- Gd3CuO6 (gadolinium copper oxide) (P-1, #2): r²SCAN+U bulk modulus 137 GPa
- TaWC2 (tantalum tungsten carbide) (P-6m2, #187): DFT (r2SCAN) bulk modulus 348 GPa
- Ba1 Co2 O8 Sb2 (R-3, #148): r²SCAN+U bulk modulus 52 GPa
- Re-Al compound ReAl2 (I4/mmm, #139): DFT (r2SCAN) bulk modulus 187 GPa
- Cd2ZnBe7Te10 (cadmium zinc beryllium telluride) (P-4m2, #115): r²SCAN+rVV10 bulk modulus 56 GPa
- HfZrCl8 (hafnium zirconium chloride) (Cc, #9): r²SCAN+rVV10 bulk modulus 17 GPa
- Cs6Sn43H6 (cesium tin hydride) (R32, #155): DFT (r2SCAN) bulk modulus 27 GPa
- La1 N1 O5 Sr1 Ti2 (Pc, #7): DFT (r2SCAN) bulk modulus 178 GPa
- LiMgCoB6 (lithium magnesium cobalt boride) (Pmma, #51): DFT (PBEsol) bulk modulus 182 GPa
- Ir-Zn-Al compound Ir3Zn2Al (P-3m1, #164): DFT (PBEsol) bulk modulus 242 GPa
- zinc-blende GaAs (F-43m): DFT (r2SCAN) bulk modulus 72 GPa [measured: bulk modulus 76.9 GPa]
- Co1 Nd1 O9 Pb1 Sr1 Ti2 (P3c1, #158): r²SCAN+rVV10 bulk modulus 202 GPa
- GeSi3C4 (Pmn21): DFT (r2SCAN) bulk modulus 218 GPa
- AgInS2 (AIS) (R-3m, #166): DFT (r2SCAN) bulk modulus 77 GPa [measured: AgInS2 (chalcopyrite, I-42d): bulk modulus 54.1 GPa]
- Sc3VB8 (scandium vanadium boride) (P6/mmm, #191): DFT (r2SCAN) bulk modulus 203 GPa
- Ba3TeO6 (I41/a): r²SCAN+rVV10 bulk modulus 98 GPa
- ZrGe3 (zirconium germanide) (Cmcm, #63): DFT (r2SCAN) bulk modulus 108 GPa
- MnFeSi4 (Cmce): DFT (r2SCAN) bulk modulus 176 GPa
- Zr2OsPtSb2 (zirconium osmium platinum antimonide) (P-4m2, #115): DFT (r2SCAN) bulk modulus 154 GPa
- Dy-Mg-Sn compound DyMgSn (I4/mmm, #139): DFT (r2SCAN) bulk modulus 62 GPa
- Li3In2GaTe6 (lithium indium gallium telluride) (I-42d, #122): DFT (r2SCAN) bulk modulus 27 GPa
- Li2HfP2 (lithium hafnium phosphide) (P-3m1, #164): r²SCAN+rVV10 bulk modulus 73 GPa
- B4 C3 W5 (R3m, #160): DFT (r2SCAN) bulk modulus 369 GPa
- ZrTi4N4 (zirconium titanium nitride) (I4/m, #87): DFT (r2SCAN) bulk modulus 242 GPa
- TlTe3 (thallium telluride) (Im-3m, #229): r²SCAN+rVV10 bulk modulus 47 GPa
- MoZnAl2 (I4/mmm): DFT (r2SCAN) bulk modulus 154 GPa
- Hg3Mo8Se16 (mercury molybdenum selenide) (R3m, #160): r²SCAN+rVV10 bulk modulus 42 GPa
- MnNi4Al2Ge (manganese nickel aluminum germanide) (R-3m, #166): DFT (r2SCAN) bulk modulus 170 GPa
- Mg5In2Ga (I4/mcm): DFT-LDA bulk modulus 47 GPa
- BeTi2O3 (beryllium titanium oxide) (P-62m, #189): r²SCAN+U bulk modulus 175 GPa
- K7GaAs2 (potassium gallium arsenide) (Immm, #71): DFT (r2SCAN) bulk modulus 6 GPa
- Ca3Y2Cu5O10 (calcium yttrium copper oxide) (P4/mmm, #123): DFT (r2SCAN) bulk modulus 138 GPa